DFT results

- Ge3Sc6Sb6As2Te19 [P31m], two widely spaced dopants: LDA pair interaction energy (negative = attractive) -0.279 eV
- AlPb5S2Se2Te2 [Cm], two dopants in close proximity: MACE-MPA-0 (machine-learned potential) pair interaction energy (negative = attractive) 0.114 eV